First-principles data

According to PBEsol, ordered Cs2PtSTe0.5Se0.5 (Cm, No. 8) has an average volume per atom of 31.0 A^3/atom.